First-principles data

Within HSE06, a Fe–H defect pair (Fe_Ga–H_i) in GaN (in its lowest form at each charge) (remark: not checked against measurements) is found to have a change in formation energy at a hydrostatic volume change of -1.5% (charge +1, Fermi level at the valence band top) of 134 meV, a change in formation energy at a hydrostatic volume change of +1.5% (charge +1, Fermi level at the valence band top) of -132 meV, a change in formation energy at -2% biaxial strain in the (001) plane (charge +1, Fermi level at the valence band top) of 350 meV, a change in formation energy at +2% biaxial strain in the (001) plane (charge +1, Fermi level at the valence band top) of -181 meV, a change in formation energy at -1% strain under uniaxial stress along [100] in the most favourable orientation (charge +1, Fermi level at the valence band top) of 93 meV and a change in formation energy at +1% strain under uniaxial stress along [100] in the most favourable orientation (charge +1, Fermi level at the valence band top) of -21 meV.
O-site S (S_O) in quartz-type GeO2 (in its lowest form at each charge) was studied in HSE06 (remark: not checked against measurements), where its change in formation energy at a hydrostatic volume change of -1.5% (charge 0) equals 63 meV, its change in formation energy at a hydrostatic volume change of +1.5% (charge 0) equals -60 meV, its change in formation energy at -2% biaxial strain in the (001) plane (charge 0) equals 123 meV, its change in formation energy at +2% biaxial strain in the (001) plane (charge 0) equals -115 meV, its change in formation energy at -1% strain under uniaxial stress along [100] in the most favourable orientation (charge 0) equals 8 meV and its change in formation energy at +1% strain under uniaxial stress along [100] in the most favourable orientation (charge 0) equals -47 meV.
A N–N defect pair (N_O–N_O) in HfO2 (space group Pca21) (in its lowest form at each charge) was studied in HSE06 (remark: the spin is unsure; not checked against measurements), where its change in formation energy at a hydrostatic volume change of -1.5% (charge +2, Fermi level at the valence band top) equals 157 meV, its change in formation energy at a hydrostatic volume change of +1.5% (charge +2, Fermi level at the valence band top) equals -164 meV, its change in formation energy at -2% biaxial strain in the (001) plane (charge +2, Fermi level at the valence band top) equals 243 meV, its change in formation energy at +2% biaxial strain in the (001) plane (charge +2, Fermi level at the valence band top) equals -219 meV, its change in formation energy at -1% strain under uniaxial stress along [100] (charge +2, Fermi level at the valence band top) equals 28 meV and its change in formation energy at +1% strain under uniaxial stress along [100] (charge +2, Fermi level at the valence band top) equals -27 meV.
Within HSE06, a substitutional Tc impurity (Tc_Ge) in Ge (in its lowest form at each charge) is found to have a change in formation energy at a hydrostatic volume change of -1.5% (charge 0) of -3 meV, a change in formation energy at a hydrostatic volume change of +1.5% (charge 0) of 4 meV, a change in formation energy at -2% biaxial strain in the (001) plane in the most favourable orientation (charge 0) of -47 meV, a change in formation energy at -1% strain under uniaxial stress along [110] in the most favourable orientation (charge 0) of -9 meV and a change in formation energy at +1% strain under uniaxial stress along [110] in the most favourable orientation (charge 0) of -3 meV.
Within HSE06, Ti on Si's site next to interstitial F in 4H-SiC (space group P63mc) (in its lowest form at each charge) (remark: not checked against measurements) is found to have a change in formation energy at a hydrostatic volume change of -1.5% (charge -1, Fermi level at the valence band top) of 307 meV, a change in formation energy at a hydrostatic volume change of +1.5% (charge -1, Fermi level at the valence band top) of -298 meV, a change in formation energy at -2% biaxial strain in the (001) plane (charge -1, Fermi level at the valence band top) of 652 meV, a change in formation energy at +2% biaxial strain in the (001) plane (charge -1, Fermi level at the valence band top) of -832 meV, a change in formation energy at -1% strain under uniaxial stress along [100] in the most favourable orientation (charge -1, Fermi level at the valence band top) of 69 meV and a change in formation energy at +1% strain under uniaxial stress along [100] in the most favourable orientation (charge -1, Fermi level at the valence band top) of -188 meV.
Within HSE06, a B–F defect pair (B_Si–F_O) in hafnon (HfSiO4) (in its lowest form at each charge) (remark: the supercell may bias an open shell's anisotropy; not checked against measurements) is found to have a change in formation energy at a hydrostatic volume change of -1.5% (charge +1, Fermi level at the valence band top) of -48 meV, a change in formation energy at a hydrostatic volume change of +1.5% (charge +1, Fermi level at the valence band top) of 35 meV, a change in formation energy at -2% biaxial strain in the (001) plane (charge +1, Fermi level at the valence band top) of -68 meV, a change in formation energy at +2% biaxial strain in the (001) plane (charge +1, Fermi level at the valence band top) of 24 meV, a change in formation energy at -1% strain under uniaxial stress along [100] in the most favourable orientation (charge +1, Fermi level at the valence band top) of -58 meV and a change in formation energy at +1% strain under uniaxial stress along [100] in the most favourable orientation (charge +1, Fermi level at the valence band top) of -40 meV.
Within HSE06, a Cu–Ga defect pair (Cu_Ga–Ga_As) in GaAs (in its lowest form at each charge) is found to have a change in formation energy at a hydrostatic volume change of -1.5% (charge -1, Fermi level at the valence band top) of -4 meV, a change in formation energy at a hydrostatic volume change of +1.5% (charge -1, Fermi level at the valence band top) of -4 meV, a change in formation energy at -2% biaxial strain in the (001) plane in the most favourable orientation (charge -1, Fermi level at the valence band top) of -195 meV, a change in formation energy at +2% biaxial strain in the (001) plane in the most favourable orientation (charge -1, Fermi level at the valence band top) of -216 meV, a change in formation energy at -1% strain under uniaxial stress along [110] in the most favourable orientation (charge -1, Fermi level at the valence band top) of -114 meV and a change in formation energy at +1% strain under uniaxial stress along [110] in the most favourable orientation (charge -1, Fermi level at the valence band top) of -103 meV.